Computed values

| compound | space group | case | measured | method | result |
|---|---|---|---|---|---|
| TaZr$_{3}$N$_{4}$ | Pmm2, orthorhombic | - | - | HSE06 | calculated band gap 0.00 eV |
| boron nitride | F$\bar{4}$3m, cubic | ε_[001] = +2.4%, uniaxial | unstrained BN (cubic (β), F-43m): density 3480 kg/m³ | r²SCAN | density 3.439 g/cm³; mean distance to the nearest neighbour 1.573 Å; shortest distance from B to its first shell of neighbours 1.573 Å; longest distance from B to its first shell of neighbours 1.573 Å; mean transverse strain -0.388 % |